Cd₄SSeTe₂ (P3m1, No. 156), neutral missing selenium atom, supercell of 32 atoms by DFT-PBE → average outward relaxation of the first-neighbor shell around the defect -0.056 Å, maximum change in position of a host atom 0.952 Å
Mg₅ZnO₆ (magnesium zinc oxide) (C2/m, No. 12), neutral missing magnesium atom (site 1 of 3), supercell of 24 atoms by DFT-r2SCAN → average outward relaxation of the first-neighbor shell around the defect 0.119 Å, maximum change in position of a host atom 0.144 Å
NiFeSb (nickel iron antimonide) (R3m, No. 160), neutral missing iron atom, supercell of 24 atoms by DFT-r2SCAN (remark: doubtful: the result may have an error that comes from the set-up or the analysis) → average outward relaxation of the first-neighbor shell around the defect -0.002 Å
intermetallic Hf₅Ga₃ (P6₃/mcm, No. 193), neutral missing hafnium atom (15-fold site), supercell of 32 atoms by DFT-PBEsol → average outward relaxation of the first-neighbor shell around the defect -0.017 Å, maximum change in position of a host atom 0.360 Å
TaWSi4 (C2/m), neutral W vacancy, 36-atom cell by DFT-PBE → average outward relaxation of the first-neighbor shell around the defect -0.050 Å, maximum change in position of a host atom 0.105 Å
orthorhombic perovskite KNbO₃, neutral missing oxygen atom (5-fold site), supercell of 30 atoms by DFT-r2SCAN → average outward relaxation of the first-neighbor shell around the defect 0.075 Å, maximum change in position of a host atom 0.161 Å
ordered Ge₁.₅Si₁.₅N₄ (C2, No. 5), neutral missing silicon atom (site 1 of 2), supercell of 28 atoms by DFT-PBE → average outward relaxation of the first-neighbor shell around the defect 0.095 Å, maximum change in position of a host atom 0.199 Å
W₃MoGeSi₇ (Pmm2, No. 25), neutral missing silicon atom (site 4 of 5), supercell of 24 atoms by DFT-r2SCAN → average outward relaxation of the first-neighbor shell around the defect -0.025 Å, maximum change in position of a host atom 0.132 Å